Calculated properties

| Compound | Symmetry | System | Functional | Remark | Result |
|---|---|---|---|---|---|
| diffusion of the interstitial C along the coincidence interface of tetragonal MoSi2(110) with bcc Ta(110) | - | matched at 3:7 surface cells, rotated by 24.7°, Ta strained by 1.4% and -3.1% | RPBE | the same calculation in r2SCAN missed its lab check; an idealized interface; the defect probably lies lower away from the interface | migration barrier (along [-111]) 1.33 eV; migration barrier (in the plane, perpendicular to [-111]) 1.33 eV; migration barrier in the easiest direction minus the bulk's 0.97 eV; migration barrier in the easiest direction minus the bulk's, plus the segregation energy -3.57 eV |
| osmium | P63/mmc | isolated 1.08 nm thick (0001) slab, 5 atomic layers, with 7.7 O atoms/nm² adsorbed in an ordered layer on the top face | PBEsol on rescaled r2SCAN geometries | not checked against measurements | adsorption energy per O atom (against ½ O2, negative if bound, without zero-point energy) -2.81 eV |
| gas-phase reaction [GaH2(NMe2)]2 → 2 GaH2(NMe2) | - | - | a collision-limit estimate on CCSD(T)//PBE0-D3(BJ) | not checked against measurements | log10 of an upper bound on the high-pressure rate constant in s⁻¹ (200 °C) -1.9; log10 of an upper bound on the high-pressure rate constant in s⁻¹ (300 °C) 1.8 |
| unfunctionalized AlN(10-10) | - | ordered monolayer of the carboxylic acid C13H10O2 (R-COOH → RCOO* + H*, R = biphenyl-4-yl, H* on a surface anion), 4.32 molecules per nm², 2 per cell | r2SCAN+rVV10 on rev-vdW-DF2 geometries | this kind of calculation missed its lab check; such changes were mostly too negative | change in work function on coating (the step in the vacuum level, with no band bending) -1.39 eV |
| reaction Zr(CH3CH(CH2)CH3)I3* → ZrI3* + CH3CH(CH2)CH3* on Al-terminated D023-ZrAl3(110) | - | - | r2SCAN+rVV10//rev-vdW-DF2 | the same calculation in rev-vdW-DF2 missed its lab check; close to its periodic image, so may depend on the cell's size | activation barrier from the adsorbed reactant 0.71 eV |
| antipolar orthorhombic Pbca ZrO2 with a terbium cation fraction of 6.25% and a compensating oxygen-vacancy concentration of 1.56% of O sites | - | stress-free, one quasi-random Zr30Tb2O63 cell | r2SCAN+rVV10 | not checked against measurements; 4f levels left out | computed band gap (counting any defect levels) 3.82 eV |
| amorphous In-Ga-Zn oxide (In:Ga:Zn = 1:2:1) | - | O atom (bonded to 1 In, 2 Ga and 1 Zn; to 2 Ga and 1 Zn without the defect; 2.49 Å from the defect) at interstitial H (charge -1; as H on metal; nearest metals In at 1.7 Å, Ga at 1.8 Å, Ga at 2.5 Å, Zn at 3.1 Å and Ga at 3.4 Å) | r2SCAN | not checked against measurements; a learned potential made the glass; usually not the lowest form at this charge; includes a lasting rearrangement of the glass; without the cell's charged background, about 0.2 eV higher per unit of positive charge; with the core hole its sign may differ | initial-state O 1s binding-energy shift (relative to its element's mean in the defect-free film) 0.29 eV; initial-state O 1s binding-energy shift (relative to the same atom without the defect) -0.15 eV |
| the gas-phase dissociative electron attachment e⁻ + OsOCl4 → OsOCl3⁻ + Cl | - | - | CCSD(T)//ωB97X-D3(BJ) | not checked against measurements; some of this molecule's thresholds have a large triples correction | thermochemical threshold energy at 0 K -0.97 eV |
| amorphous In-Ga-O with In:Ga = 1:1 | - | O atom (neighbours Ga at 1.83 Å (which has 4 O), Ga at 1.92 Å (4 O), Ga at 1.96 Å (3 O); 3.3 Å from the defect) at an O vacancy (charge 0; the missing O was bonded to 3 In and 1 Ga; nearest metals Ga at 1.6 Å, In at 2.1 Å, In at 2.6 Å, In at 2.6 Å and Ga at 3.6 Å), 1 eV broadening, energy scale calibrated to ZnO's measured peak | LAK with a full core hole on r2SCAN geometries | not checked against measurements; a learned potential made the glass | peak cross-section of the O K-edge absorption (1st of 2 peaks) 1.23 Mb; peak cross-section of the O K-edge absorption (2nd of 2 peaks) 0.95 Mb |
| germanium monotelluride | R3m | polar rhombohedral structure, in tension along [2-1-10], other stresses relaxed | HSE06 on r2SCAN geometries | past the first instability in r2SCAN; on a coarse k-mesh that may miss the band edges | band gap (at r2SCAN's highest stress) 0.00 eV |
| surface reaction H2* + Cl* ⟶ HCl* + H* over mixed Ni–Si-terminated NiSi(111) with 6.9 nm⁻² of preadsorbed Cl | - | 1.16 nm² cell | optB88-vdW//rev-vdW-DF2 | the same calculation in rev-vdW-DF2 missed its lab check on clean surfaces' barriers | energy of the transition state less that on the clean surface, both relative to the gas 0.55 eV |
| the gas-phase protolysis Pt(MeCp)(CH3)(OH)2 + H2O → Pt(MeCp)(OH)3 + CH4 | - | - | ωB97X-D3(BJ) | - | Pt-O distance (new bond in the first product) 1.97 Å; Pt-O Mayer bond order (new bond in the first product) 0.78; Hirshfeld charge on the Pt in the first product 0.65 e; H-C distance (new bond in the second product) 1.10 Å; H-C Mayer bond order (new bond in the second product) 1.00 |
| amorphous Ga-Zn oxide (Ga:Zn = 2:1) | - | O atom (of a hydroxyl; neighbours Ga at 1.93 Å (which has 5 O), Ga at 2.09 Å (4 O); H at 0.973 Å; 0.97 Å from the defect) at interstitial H (charge -1; as a hydroxyl; nearest metals Ga at 2.4 Å, Ga at 2.5 Å, Ga at 2.6 Å, Ga at 2.8 Å and Zn at 3.0 Å) | r2SCAN ΔSCF | a learned potential made the glass; metals trap two of the electrons; includes a lasting rearrangement of the glass; without the cell's charged background, about 0.2 eV higher per unit of positive charge | core-level O 1s binding-energy shift (relative to its element's mean in the defect-free film) 0.36 eV |
| Cu(Me-amd) adsorbed on Al/Cu-terminated η2-CuAl(001) (axes b < c < a) | - | Me-amd: N,N'-dimethylacetamidinate | detailed balance with unit sticking on optB88-vdW//rev-vdW-DF2 | the same calculation in rev-vdW-DF2 missed its lab check on binding energies | log10 of the desorption rate constant in s⁻¹ (200 °C) -27.9; log10 of the desorption rate constant in s⁻¹ (300 °C) -19.6; log10 of the desorption rate constant in s⁻¹ (400 °C) -13.8 |
| α-Al2O3 | R-3c | interstitial Pt, charge +1, spin 1/2, about C1 symmetry, nucleus: Pt with 5 O at 2.02 to 2.31 Å and 1 Al at 2.19 Å, part of the defect and with the most spin | r2SCAN on HSE06 geometries | transition-metal guests' couplings missed their lab check; much of the isotropic part may be the PAW potential's error; the orbital term is left out, and may be large; in a test radical the isotropic part was over 25% off the all-electron value | isotropic ¹⁹⁵Pt hyperfine coupling a -2185 MHz |
| fluorinated monoclinic HfO2(-111) with 18.3 × 10¹⁴ F atoms/cm² | - | one impact of a neutral 75 eV Ar atom, incident along the normal, aimed at a point 0.1 Å from the middle of the widest gap between the top atoms, on a line that passes 1.73 Å from F 1.0 Å above the top and 1.85 Å from F 0.3 Å above the top, slab at 0 K, at the moment of the greatest force on the projectile | r2SCAN molecular dynamics | one trajectory, not a mean | force on the projectile 187.4 eV/Å; distance from the projectile to the nearest Hf atom 1.31 Å; depth of the projectile (below the host's highest atom, negative above it) -0.67 Å; kinetic energy of the projectile 10.31 eV |